Computed values

ordered Hg0.8Zn0.2Se [No. 160], +2% uniaxial deformation along [0001], cell otherwise fixed | MACE-MPA-0 (machine-learned potential) | energy relative to the unstrained cell: 2.831 meV/atom | uniaxial stress, positive in tension: 1.528 GPa
La2PtAu [No. 38], [010], [100] shear strain component = +2.4% | PET-MAD-S 1.6 (machine-learned potential) | energy relative to the unstrained cell: 1.399 meV/atom | shear stress: 0.640 GPa
LaBiAl2O6 [I-42m], +1.2% biaxial strain in the (001) plane | DFT-PBE | energy relative to the unstrained cell: 2.698 meV/atom | mean in-plane stress, positive in tension: 3.358 GPa
TiV2NbO8 [C2/m], -0.5% biaxial strain in the (010) plane | PET-OMat-S (machine-learned potential) | energy relative to the unstrained cell: 0.487 meV/atom | mean in-plane stress, positive in tension: -1.371 GPa
ordered NbAs0.5P0.5 [No. 44], +1.6% biaxial strain in (001), no Poisson relaxation | DFT-PBEsol | energy relative to the unstrained cell: 11.58 meV/atom | mean in-plane stress, positive in tension: 7.120 GPa
SbVBr8 [No. 3], -4.5% equibiaxial strain in (010) | PBE+D3(BJ) | energy relative to the unstrained cell: 11.05 meV/atom | mean in-plane stress, positive in tension: -1.398 GPa
RuPt [No. 166], +0.5% equibiaxial strain in (0001) | PET-MAD-S 1.6 (machine-learned potential) | energy relative to the unstrained cell: 1.246 meV/atom | mean in-plane stress, positive in tension: 2.765 GPa
Fe3PtNi4 [No. 166], +2.25% biaxial strain in (0001), no Poisson relaxation | EAM (force field) | energy relative to the unstrained cell: 13.42 meV/atom | mean in-plane stress, positive in tension: 7.861 GPa
Pt2NiAg2Cu7 [No. 25], +2% biaxial strain in (001), no Poisson relaxation | EAM (force field) | energy relative to the unstrained cell: 7.367 meV/atom | mean in-plane stress, positive in tension: 4.406 GPa
NbVMoO8 [No. 8], under uniaxial strain of -1% in the [001] direction | PET-OMat-S (machine-learned potential) | energy relative to the unstrained cell: 0.402 meV/atom | uniaxial stress, positive in tension: -0.907 GPa
Ti2Si2MoC5 [No. 160], -0.5% equibiaxial strain in (10-10) | PET-MAD-S 1.6 (machine-learned potential) | energy relative to the unstrained cell: 0.638 meV/atom | mean in-plane stress, positive in tension: -1.870 GPa
Sc5InN6 [Cmmm], +1.5% biaxial strain in the (100) plane, other dimensions held | PET-OMAD-S (machine-learned potential) | energy relative to the unstrained cell: 7.355 meV/atom | mean in-plane stress, positive in tension: 6.606 GPa